Simulation summary

Compound & Symmetry & System & Method & Largest Hf–ligand distance in the first coordination shell [Å] & Lattice strain perpendicular to the (001) planes [%] \\
\hline
cotunnite HfO2 & Pnma & +1.2% biaxial strain in the (001) plane & r2SCAN & 2.572 & -0.988 \\